formula	space group	functional	remark	ΔEf [eV atom⁻¹]
intermetallic Fe3CoPtNi5	Pm, No. 6	DFT (PBEsol)	-	-0.04
Mg4CaSrAs2P2	Cmmm, No. 65	DFT-LDA	doubtful: it includes the strain energy of another functional's geometry	-0.82
GaS2 (gallium sulfide)	P-1, No. 2	vdW-DF-cx	doubtful: it includes the strain energy of another functional's geometry	-0.57
NiCuAl3	R3m	r²SCAN+rVV10	-	-0.22
Cu4CaSbAs	Cmmm, No. 65	PET-OMat-S (machine-learned potential)	-	-0.28
6H-barium ruthenate	P63/mmc, No. 194	BEEF-vdW	doubtful: it includes the strain energy of another functional's geometry	-1.85
Sb3Se4	R-3m, No. 166	PET-OMat-S (machine-learned potential)	doubtful: it includes the strain energy of another functional's geometry	-0.18
Sn2SiGe2	C2/m	DFT (PBEsol)	-	0.14
VRh8	I4/mmm	MS1	doubtful: it includes the strain energy of another functional's geometry	-0.20
NaCuTiF6 (sodium copper titanium fluoride)	P312, No. 149	PET-MAD-S 1.6 (machine-learned potential)	-	-3.01
intermetallic MnNi2Ga3	P4/mmm, No. 123	r2SCAN meta-GGA	-	-0.32
Pt2Ta2SiGe	Pmn21, No. 31	DFT (PBEsol)	-	-0.62
TaNbAgS4	P3m1	HSE06+D3(BJ)	doubtful: it includes the strain energy of another functional's geometry	-1.12
intermetallic Ca3Cu4Ga4	I-43m, No. 217	DFT (PBEsol)	-	-0.33
intermetallic Mg3Au2Ag2	R-3m, No. 166	DFT (PBEsol)	-	-0.39
Ni4Ti2Hf2Si3Ge	Cm, No. 8	DFT-LDA	doubtful: it includes the strain energy of another functional's geometry	-0.82
RuCuAl	F-43m	DFT-LDA	-	0.24
ZrReS4 (zirconium rhenium sulfide)	C2/m, No. 12	rVV10	-	-1.02
tin arsenide (SnAs)	I4mm, No. 107	r²SCAN+rVV10	doubtful: it includes the strain energy of another functional's geometry	-0.09
Cu2CdSiS4	Pmn21	DFT-LDA	doubtful: it includes the strain energy of another functional's geometry	-0.60
intermetallic Fe4Co6NiPd5	P-1, No. 2	MACE-MPA-0 (machine-learned potential)	-	0.07
intermetallic Co3Pt4Ni	I4/mmm, No. 139	DFT (PBEsol)	-	-0.08
Ga4TeSe2S	P2/m	rev-vdW-DF2	-	-0.52
intermetallic Ti7PtAg4	C2/m, No. 12	DFT-LDA	doubtful: it includes the strain energy of another functional's geometry	-0.09
calcium nitride hydride (Ca2NH)	Fd-3m, No. 227	HSE06 hybrid DFT	-	-0.79
Zr2CoNi3Ge3	Amm2	HSE06 hybrid DFT	-	-0.55
HfTa2Se6 (hafnium tantalum selenide)	C2/m, No. 12	optB88-vdW	doubtful: it includes the strain energy of another functional's geometry	-1.01
Cu4Ge2Te5Se	P1, No. 1	DFT (PBEsol)	-	-0.07
MoNbSe3Te	Imm2, No. 44	r²SCAN+D3(BJ)	-	-0.75
KTlInTiCl6	R3	DFT-LDA	doubtful: it includes the strain energy of another functional's geometry	-1.51
CoTi2Se4	C2/m	SevenNet-0 (machine-learned potential)	-	-0.94
Ba3SrIr4	Pm	DFT (PBEsol)	-	-0.15